First-principles data

Task: estimate the DFT-PBE result for a (110) slab of InAs (indium arsenide) (thickness ≈ 13 Å, N substituted for the outermost As).
Answer: work function 4.5 eV